DFT results

When MoWO5 (space group Fmm2) is calculated with vdW-DF-cx+U, the near-Fermi-level density of states (DOS, window half-width ≈ 0.4 eV) is 0.407 states/eV per atom. We ran GGA-PBE on Fe2CoNi (space group Pmm2) (+2.4% shear strain between [001] and [010]) and found that its near-Fermi-level density of states (DOS, window half-width ≈ 0.4 eV) is 1.006 states/eV per atom, its spin polarization near the Fermi level is -38.95 % and its largest on-site spin moment is 2.550 μB. We ran GGA-PBEsol on Ba2LaCu2TlO7 (space group Pmm2) (+0.5% axial strain in the [001] direction) (remark: doubtful) and found that its near-Fermi-level density of states (DOS, window half-width ≈ 0.4 eV) is 0.157 states/eV per atom. We ran GGA-PBE on Ti2MoAlC2 (space group P63mc) (at 2.5 GPa) and found that its near-Fermi-level density of states (DOS, window half-width ≈ 0.4 eV) is 0.352 states/eV per atom. When VO (space group I4/mmm) (at a pressure of 8 GPa) is calculated with GGA-PBE, the near-Fermi-level density of states (DOS, window half-width ≈ 0.4 eV) is 0.568 states/eV per atom and the largest on-site spin moment is 1.659 μB. We ran GGA-PBE on WNiSi (space group Amm2) and found that its near-Fermi-level density of states (DOS, window half-width ≈ 0.4 eV) is 0.590 states/eV per atom. We ran GGA-PBE on Co5Ru3Si2Ge2 (space group Pmm2) (keeping the Co5Ni3Si2Ge2 lattice) and found that its near-Fermi-level density of states (DOS, window half-width ≈ 0.4 eV) is 1.109 states/eV per atom. When Ir2CoNi5Si8 (space group Pm) (+4.5% isotropic strain within the (001) plane) is calculated with GGA-PBE, the near-Fermi-level density of states (DOS, window half-width ≈ 0.4 eV) is 0.355 states/eV per atom, the energy relative to the unstrained structure is 42.05 meV atom⁻¹ and the average in-plane stress (σ_xx + σ_yy)/2 (tensile > 0) is 10.56 GPa. We ran GGA-PBEsol on Ti3Ta3Al2C4 (space group P-3m1) and found that its near-Fermi-level density of states (DOS, window half-width ≈ 0.4 eV) is 0.312 states/eV per atom, its Hill shear modulus is 138.9 GPa, its E_VRH is 337.6 GPa, its single-crystal elastic constant C11 is 380.9 GPa, its single-crystal elastic constant C12 is 105.5 GPa and its single-crystal elastic constant C13 is 119.6 GPa. We ran GGA-PBEsol on HfTaSi (space group Pnma) (keeping the HfMoSi lattice) and found that its near-Fermi-level density of states (DOS, window half-width ≈ 0.4 eV) is 0.493 states/eV per atom. We ran GGA-PBEsol on MgCdC12 (space group P6/mmm) (at 10 GPa) (remark: doubtful) and found that its near-Fermi-level density of states (DOS, window half-width ≈ 0.4 eV) is 0.153 states/eV per atom. When WMoSe2Te2 (space group Pm) (+2% axial strain in the [100] direction) is calculated with LDA, the near-Fermi-level density of states (DOS, window half-width ≈ 0.4 eV) is 0.337 states/eV per atom. We ran GGA-PBE on TaVN2 (space group P-6) and found that its near-Fermi-level density of states (DOS, window half-width ≈ 0.4 eV) is 0.246 states/eV per atom. We ran rSCAN on Hf4AlN3 (space group P63/mmc) (+1% biaxial strain in the (0001) plane) and found that its near-Fermi-level density of states (DOS, window half-width ≈ 0.4 eV) is 0.216 states/eV per atom. We ran GGA-PBEsol on HfNb2TiSi8 (space group Amm2) and found that its near-Fermi-level density of states (DOS, window half-width ≈ 0.4 eV) is 0.412 states/eV per atom. We ran WC on Hf3ZrSe8 (space group Cmmm) (remark: doubtful) and found that its near-Fermi-level density of states (DOS, window half-width ≈ 0.4 eV) is 0.362 states/eV per atom. When Cu5NiO8 (space group R-3m) is calculated with GGA-PBEsol, the near-Fermi-level density of states (DOS, window half-width ≈ 0.4 eV) is 0.916 states/eV per atom and the largest on-site spin moment is 0.000 μB. We ran GGA-PBE on IrNi7Si4 (space group P-3m1) and found that its near-Fermi-level density of states (DOS, window half-width ≈ 0.4 eV) is 0.516 states/eV per atom. When MgCuW2O8 (space group P2) is calculated with GGA-PBEsol (remark: doubtful), the near-Fermi-level density of states (DOS, window half-width ≈ 0.4 eV) is 0.221 states/eV per atom and the largest on-site spin moment is 0.621 μB. We ran GGA-PBE on TiAg3Al8 (space group C222) and found that its near-Fermi-level density of states (DOS, window half-width ≈ 0.4 eV) is 0.430 states/eV per atom. We ran PBE+D3(BJ) on TaW2MoSe8 (space group P3m1) and found that its near-Fermi-level density of states (DOS, window half-width ≈ 0.4 eV) is 0.201 states/eV per atom. When HfNb5N6 (space group C2/m) (-3.6% [100] uniaxial strain, lateral dimensions fixed) is calculated with r²SCAN, the near-Fermi-level density of states (DOS, window half-width ≈ 0.4 eV) is 0.329 states/eV per atom. We ran GGA-PBE on Hf5ZrN6 (space group P2/m) (biaxially strained by +2% in the (001) plane, cell otherwise fixed) and found that its near-Fermi-level density of states (DOS, window half-width ≈ 0.4 eV) is 0.296 states/eV per atom. When Zr5CuSn3 (space group P6_3/mcm) (+3% [0001] uniaxial strain, lateral dimensions fixed) is calculated with r²SCAN, the near-Fermi-level density of states (DOS, window half-width ≈ 0.4 eV) is 0.777 states/eV per atom, the energy relative to the unstrained structure is 11.54 meV atom⁻¹ and the uniaxial stress σ (positive in tension) is 5.726 GPa.